crystal  space group  system  functional  result  observed
Mg₂TaN₂  P6₃/mmc  -  r2SCAN+rVV10  shear modulus 69 GPa; Young's modulus (Y) 178 GPa  -
Hf₅Si₃  P6₃/mcm  -  DFT (r2SCAN)  K0 147 GPa  -
Dy₄HfMo₃O₁₄  R-3  -  r2SCAN+U  volume per atom 12.5 Å^3/atom  -
CsYNi4Hf4Te10  Cm  -  hybrid DFT (HSE06)  bandgap calculated with spin–orbit coupling (SOC) 0.70 eV  -
Fe₃Ni  R-3m  (41-50) surface plane  DFT (r2SCAN)  γ_surf 2.65 J m⁻²  -
KNaZn₂As₂  P-3m1  wavelength: 630, thickness: 600, diameter: 10, bias: 0.5, gap: HSE06, bands: semilocal  HSE06, with r2SCAN's spin-orbit correction  calculated band gap energy Eg of the photodiode material 1.22 eV  -
Sc₃GeSe₂  Immm  -  DFT (r2SCAN)  phonon-limited resistivity at 300 K along the most conductive direction (r2SCAN) 17.61 μΩ cm; r2SCAN electrical resistivity anisotropy ratio (max/min) 1.22; phonon contribution to the resistivity at 77 K (Ziman formula, r2SCAN meta-GGA) 2.29 μΩ cm; phonon-limited temperature coefficient of resistivity α (r2SCAN, 300 K) 0.378 % per K; Drude relaxation time at 300 K 15.9 fs; plasma energy ħω_p (r2SCAN) 3.95 eV  -
SrGd₂O₄  Pnma  -  hybrid DFT (HSE06)  calculated Eg^dir 5.07 eV  -
Fe₃GaSn₂  P6/mmm  -  DFT (r2SCAN)  total magnetic moment per atom 0.00 Bohr magnetons per atom  -
Ba₂GeSb₂P₂  I2₁2₁2₁  -  r2SCANh  enthalpy of formation -0.74 eV per atom  -
TbTa4Fe10Al5  I4/mmm  -  DFT (r2SCAN)  K0 127 GPa  -
Ni₃GeO₆  R3  gap: HSE06, wavelength: 589, thickness: 500  r2SCAN+U with independent particles and HSE06's gap, at long wavelengths  index of refraction n(λ → ∞) at the independent-particle level 2.69; IPA birefringence Δn(0) in the static limit 0.092  -
ScPt₂Si  Cmcm  -  isotropic Eliashberg theory in r2SCAN  r2SCAN superconducting transition temperature from isotropic Eliashberg theory 0.0 K  -
LiBiS₂  Pnma  -  r2SCAN, of the electrons alone, at long wavelengths  birefringence 0.565; index of refraction (n) 2.589  -
Na₃TaNb₂O₆  P-6m2  -  DFT (r2SCAN)  calculated electronic band gap 1.52 eV  -
ZnP2N4  I-42d  -  DFT (r2SCAN)  calculated Eg^dir 4.16 eV  -
Rb₃HgO(PO₄)  Cm  -  hybrid DFT (HSE06)  calculated electronic band gap 4.08 eV  -
PtAu2Al6  I4/mmm  -  DFT (r2SCAN)  variation of reflectance R with polarisation at 633 nm 1 points  -
Mg₂HfAlB₈  P6/mmm  -  DFT (r2SCAN)  enthalpy of formation -0.38 eV per atom  -
ZnMnTi₂O₆  R3  -  r2SCAN+U  shear modulus 79 GPa; Young's modulus (Y) 207 GPa  -
NaSrTa₂O₆  R-3  -  DFT (PBEsol)  total magnetic moment per atom 0.00 Bohr magnetons per atom  -
Ag₂Hg₂GeO₄  I222  -  HSEsol  calculated Eg^dir 1.08 eV; D_calc 9.25 g/cm³; decomposition energy ΔEd (compound minus competing phases) 61 meV per atom  -
cupric oxide (CuO)  I4₁/acd  -  r2SCAN+U  enthalpy of formation -0.76 eV per atom  CuO (C2/c): formation enthalpy = -0.83951 eV/atom (single crystal, 298.15 K)
Ca₂Mg₂Zn₁₅  R-3m  (01-12) surface plane  DFT (r2SCAN)  vacuum work function 3.78 eV  -